According to PBEsol with a finer k-mesh on r2SCAN+rVV10 geometries, a short-circuited Ru(0001)/Hf₀.₅Zr₀.₅O₂(111)/Ru(0001) capacitor with a polar Pca2_1 film (6 cation planes thick, ordered alloy, hcp Ru strained to fit the film, abrupt single-domain model, polarization counted from cubic fluorite, with 1/2 H added for each outermost cation at its top interface, at the top electrode) (remark: the same calculation in r2SCAN+rVV10 missed its lab check; includes any change in the interface's bonding) has a change in the electron barrier on polarization switching (pointing away from the electrode minus toward it) of -0.05 eV. At the r2SCAN+rVV10 level, a shorted TiN/PbTiO₃/TiN ferroelectric capacitor (tetragonal P4mm film, all layers (001)-oriented) (17 cation planes thick, ending in TiO2, rock-salt TiN strained to fit the film, abrupt single-domain model) (remark: this method missed its lab check; the electrode is strained by up to 8.1%; sensitive to the k-mesh; carriers spilled into the film in r2SCAN+rVV10, so barriers and fields reflect a pinned band edge, not the interface; includes any change in the interface's bonding) shows a change in the electron barrier on polarization switching (pointing away from the electrode minus toward it) of 0.39 eV, a change in the electron barrier on polarization switching (pointing away from the electrode minus toward it, scaled to a thick film) of 0.45 eV and an effective screening length of 0.022 Å.